Calculated properties

| formula | case | method | remark | result |
|---|---|---|---|---|
| Mo(110) with a (2×1) array of threefold-coordinated O adatoms at a coverage of 0.5 ML | MoO2Cl2 adsorbed on a full inhibitor layer of aniline (bound by aniline → C6H6N* + ½ H2; 3.9 per nm²), less one molecule per cell,, surface cell area 1.82 nm², p = 10 Pa | transition-state theory on r²SCAN+rVV10 | not checked against measurements; with estimated vibrations | log10 θeq of the intact molecule at 400 °C, neglecting reactions 0.0 |
| clean (100) surface of TiN | reaction Mo(CO)6 → Mo(CO)5* + CO* at a full inhibitor layer of aniline (bound by aniline → C6H6N* + ½ H2; 4.5 per nm²), 1.78 nm² of surface per supercell | r²SCAN+rVV10 | not checked against measurements; from a constrained structure, not a true saddle; the inhibitors move aside, over an unknown barrier | TS energy relative to separated reactants 3.76 eV; activation barrier from the adsorbed state 4.09 eV; shift of the transition-state energy by the inhibitor, inhibited less uninhibited surface, each at its best site 4.85 eV |